{"compound": "Ta2MoCo", "space_group": "Fm-3m", "system": "(110) surface, 6.7 Å film", "method": "MACE-MPA-0 (machine-learned potential)", "E_surf [J m-2]": 2.47}
{"compound": "L12 Pd3Co", "lab value": "Pd3Co (phase not stated): saturation moment per atom 0.84 μB", "method": "GGA-PBE", "net spin moment [μ_B/atom]": 0.81}
{"compound": "CdI2-type platinum(IV) selenide", "system": "ultrathin sheet, 5 layers", "method": "PBE+D3(BJ)", "density of states within about 0.2 eV of the Fermi energy [states/eV per atom]": 0.209}
{"compound": "AlGa2Sb3", "space_group": "Cm", "system": "Te_Sb center (site 3 of 6), 8.33% Te", "method": "GGA-PBE", "theoretical energy of the lowest unoccupied state relative to the highest occupied state [eV]": 0.000}
{"compound": "Cd2SeTe(11-20) slab", "space_group": "R3m", "system": "4.5 Å film", "method": "MACE-MPA-0 (machine-learned potential)", "E_surf [J m-2]": 0.16}
{"compound": "Zn4S2SeTe(010) slab", "space_group": "Cm", "system": "6.1 Å film", "method": "HSE06@PBE", "theoretical band-gap energy [eV]": 2.98}
{"compound": "Zn3Mg2S5", "space_group": "R3m", "method": "r²SCAN+D4", "theoretical widest band gap in the vicinity of the Fermi level [eV]": 2.980, "theoretical energy of the lowest unoccupied state relative to the highest occupied state [eV]": 2.980}
{"compound": "tetragonal LaVO4", "space_group": "I41/amd", "system": "(110) surface, 7.9 Å film", "method": "GGA-PBEsol", "electron affinity [eV]": 4.27}
{"compound": "Au7Ag", "space_group": "Fm-3m", "system": "Pd_Au center (next to 2 Ag and 10 Au), 1 in 28", "method": "r²SCAN+D3(BJ)", "remark": "doubtful: it includes the strain energy of another functional's geometry", "energy of substitution [eV]": -0.33}
{"compound": "WPO5", "space_group": "P4/nmm", "method": "PET-OMat-S (machine-learned potential)", "bulk modulus B [GPa]": 168}
{"compound": "PtSeTe", "space_group": "P3m1", "system": "ultrathin sheet, 2 layers", "method": "GGA-PBE", "remark": "doubtful", "work function Φ [eV]": 5.05}
{"compound": "Sr2CuO3 (distrontium copper trioxide)", "space_group": "Immm", "system": "(001) facet, 12.7 Å film", "method": "r²SCAN", "remark": "doubtful: it includes the strain energy of another functional's geometry", "E_surf [J m-2]": 0.72}
{"compound": "PdTh(001) slab", "space_group": "Pnma", "system": "5.8 Å film", "method": "r²SCAN", "average nearest-neighbour interatomic distance [angstrom]": 2.825, "film thickness measured between the outermost atomic centers [angstrom]": 4.504, "shortest nearest-neighbor distance [angstrom]": 2.808}
{"compound": "Cu2CaSrO4", "space_group": "P4/mmm", "system": "neutral V_Ca center, 32-atom cell", "method": "GGA-PBE", "density of states within about 0.4 eV of the Fermi energy [states/eV per atom]": 0.353}
{"compound": "body-centered cubic molybdenum", "method": "GGA-PBE", "density of states within about 0.2 eV of the Fermi energy [states/eV per atom]": 0.635, "average Fermi velocity [10⁵ m/s]": 7.806}
{"compound": "SnSi5C6(10-10) slab", "space_group": "P31m", "system": "14.3 Å film", "method": "PBE+D3(BJ)", "remark": "doubtful: it includes the strain energy of another functional's geometry", "E_surf [J m-2]": 2.74}
{"compound": "RbAgHfTe3", "space_group": "P21/m", "system": "(010) surface, 8.3 Å film", "method": "HSE06@PBE", "theoretical band-gap energy [eV]": 1.92}
{"compound": "MoSi2-type AlAu2(001) slab", "system": "13.1 Å film", "method": "r²SCAN", "E_surf [J m-2]": 1.35}
{"compound": "ZrSiTe (zirconium silicon telluride)", "space_group": "P4/nmm", "system": "Se_Te center, 1 in 16", "method": "SevenNet-0+D3(BJ) (machine-learned potential)", "energy of substitution [eV]": -0.76}
{"compound": "Sc2LuYO6", "space_group": "R3", "method": "GGA-PBEsol", "unit-cell parameter a [angstrom]": 5.516, "length of lattice vector c [angstrom]": 14.46, "ρ_calc [g cm⁻³]": 5.883, "average nearest-neighbour interatomic distance [angstrom]": 2.125, "average bond length from Sc to its 6 closest atoms [angstrom]": 2.140}
{"compound": "GaBSb2(11-20) slab", "space_group": "R3m", "system": "6.1 Å film", "method": "GGA-PBE", "E_vac − E_VBM [eV]": 4.03}
{"compound": "Ir3Ru", "space_group": "Pm-3m", "method": "PET-OMAD-S (machine-learned potential)", "mean atomic volume [Å3/atom]": 13.9}
{"compound": "Al2YN3(100) slab", "space_group": "P21/m", "system": "11.1 Å film", "method": "AM05", "electron affinity [eV]": 2.21}
{"compound": "In9Co2K", "space_group": "P6/mmm", "system": "neutral V_Co center, 24-atom cell, from the pure elements", "method": "PET-OMat-S (machine-learned potential)", "formation energy E_f [eV]": 0.38}